When antimony at the silicon position in α-quartz O2Si (space group P3221, #154) (charge 0, spin 1/2, about C1 symmetry, nucleus: O with 1 Si at 1.62 Å and 1 Sb at 1.90 Å, 1.9 Å from the atom with the most spin) is calculated with r2SCAN on HSE06 geometries, the ¹⁷O NQCC is -6.14 MHz and the N↑ − N↓ in the atom's Voronoi cell is 0.041 electrons.
When interstitial O in HfO2 (space group Pca21) (charge +1, spin 1/2, about C1 symmetry, nucleus: O with 4 Hf at 2.13 to 2.30 Å, 2.54 Å from the atom with the most spin) is calculated with r2SCAN on HSE06 geometries (remark: this charge is never the stable one; the electron may be partly the host's own), the ¹⁷O NQCC is -1.24 MHz and the N↑ − N↓ in the atom's Voronoi cell is 0.018 electrons.
When a defect pair of silicon at the aluminum position and an oxygen-site vacancy in alpha-Al2O3 (space group R-3c, #167) (charge -2, spin 1/2, about C1 symmetry, nucleus: O with 4 Al at 1.87 to 1.94 Å, 3.36 Å from the atom with the most spin) is calculated with DD-PBE0 on HSE06 geometries (remark: the sign means little, as η is near 1), the ¹⁷O NQCC is 2.29 MHz.